W4Zn3MgO16 (No. 3) by r2SCAN+D3(BJ)-ATM (remark: doubtful: it includes the strain energy of another functional's geometry) → formation energy -2.28 eV per atom